First-principles data

Crystal & Symmetry & System & Theory & Remark & Result & measured \\
\hline
cubic WAu & Pm-3m & - & EAM (force field) & doubtful: the cell is unstable against strain in DFT & bulk elastic modulus 297 GPa & - \\
monoclinic FeMoSi$_2$ & P2$_1$ & (0 0 1) surface, slab thickness = 4.7 Å & r2SCAN meta-GGA & doubtful & work function Φ 3.92 eV & - \\
orthorhombic tantalum nickel sulfide (Ta$_2$NiS$_5$) & Cmcm & lanthanum substitutional on tantalum (La$_\text{Ta}$), 12.5% La-doped & PBE+D3(BJ) & - & net spin magnetisation per cell 0.084 μ_B; maximum site-projected spin moment 0.030 μ_B & - \\
rhombohedral Sc$_2$GaAlO$_6$ & R3 & neutral missing scandium atom (v$_\text{Sc}$) (site 2 of 2), 40-atom simulation cell, with respect to the elemental phases & PBE+rVV10L & doubtful: it includes the strain energy of another functional's geometry & defect formation enthalpy ΔH$_f$ 12.42 eV & - \\
Bi$_6$TeS$_5$Se$_3$ & - & atomically thin sheet & PET-OMat-S (machine-learned potential) & doubtful: the cell and its end members may not have kept one structure & enthalpy of mixing from the two-dimensional end members Bi$_2$Te$_2$Se and Bi$_2$S$_2$Se of the same structure type -10.36 meV atom⁻¹ & - \\
willemite-II trisilicon tetranitride & I-43d & - & PBE0@PBE & - & calculated maximum gap around the Fermi energy 6.139 eV; calculated E$_{LUMO}$ − E$_{HOMO}$ 6.139 eV & Si3N4 (amorphous): band gap = 5.0 eV (stoichiometric) \\
ZrSnSe4 & C2/m & sheet, 2 layers & DFT-LDA & - & density of states within about 0.2 eV of the Fermi energy 0.248 states/eV per atom & - \\
monoclinic InGa$_4$AlN$_6$ & Cm & - & DFT (PBE) & - & cell length a 5.651 Å; b 9.783 Å; c-axis length 5.296 Å & - \\